compound & space group & case & theory & remark & result \\
\hline
AlSb & - & Na interstitial & HSE06 & a lower state may be missing; this method missed its lab check & highest stable charge q 1 e; lowest stable charge state 0.00 e \\
triclinic Ge$_{4}$Se$_{3}$S & P$\bar{1}$ & Cl dopant on a Se site, an ordered alloy, on the 2i site with 3 Ge neighbours at a mean 2.56 Å & DD-RSH-CAM & this method missed its lab check & highest stable charge q 1 e; lowest stable charge state -1 e \\
monoclinic HfZrO$_{4}$ & P2$_{1}$ & Au dopant on a Zr site, an ordered alloy & DD-RSH-CAM & - & highest stable charge q 1 e; lowest stable charge state -3 e \\
bixbyite In2O3 & Ia-3 & Ir on In's site, on the 8a site with 6 O neighbours at a mean 2.18 Å & HSE06 & a lower state may be missing & highest stable charge q 3 e; lowest stable charge state 0.00 e \\
ZnTe & - & Ni interstitial & HSE06 & a lower state may be missing; this method missed its lab check & highest stable charge q 1 e; lowest stable charge state 0.00 e \\
cubic SrTiO$_{3}$ & Pm$\bar{3}$m & P dopant on a Ti site & DD-RSH-CAM & a further charge may be stable; this method missed its lab check & highest stable charge q 1 e; lowest stable charge state -1 e \\
CuAu-ordered GaAlAs$_{2}$ & - & Mo dopant on an Al site, an ordered alloy & HSE06 & - & highest stable charge q 1 e; lowest stable charge state -1 e \\
rutile MgF$_{2}$ & - & O dopant on a F site & DD-RSH-CAM & the carriers may be the host's own; a charge may not be stable; this method missed its lab check & highest stable charge q 1 e \\